First-principles data

HSE06 run on α-quartz SiO2, Ga-N pair (Ga_Si–N_O), charge 0, spin 1, about C1 symmetry, nucleus: O with 2 Si at 1.59 to 1.63 Å, 2.7 Å from the atom with the most spin finished: ¹⁷O principal hyperfine coupling constant (smallest in magnitude) = -1.62 MHz, oxygen-17 hyperfine interaction tensor eigenvalue with the middle absolute value = -2.16 MHz, largest-magnitude principal value of the ¹⁷O hyperfine tensor = -5.29 MHz, core contribution to the ¹⁷O Fermi contact term = 0.95 MHz
HSE06 run on monoclinic HfO2, Ti substituting for Hf (Ti_Hf), charge +1, spin 1/2, about C1 symmetry, nucleus: O with 3 Hf at 2.05 to 2.12 Å, 2.73 Å from the atom with the most spin finished: ¹⁷O principal hyperfine coupling constant (smallest in magnitude) = 1.41 MHz, oxygen-17 hyperfine interaction tensor eigenvalue with the middle absolute value = 1.72 MHz, largest-magnitude principal value of the ¹⁷O hyperfine tensor = -10.1 MHz, core contribution to the ¹⁷O Fermi contact term = 3.10 MHz